Computed values

Calculations on a single gas-phase pair of neutral Mg and Al atoms (collision: head-on, energy: CM frame, electronic state: lowest found) with scalar-relativistic PBE0 (remark: not checked against measurements) yield a minimum interatomic separation R_min in a collision at 1 eV of 2.131 angstrom, a minimum interatomic separation R_min in a collision at 3 eV of 1.878 angstrom, a minimum interatomic separation R_min in a collision at 10 eV of 1.479 angstrom, a minimum interatomic separation R_min in a collision at 30 eV of 1.102 angstrom, a minimum interatomic separation R_min in a collision at 100 eV of 0.801 angstrom and a minimum interatomic separation R_min in a collision at 300 eV of 0.587 angstrom.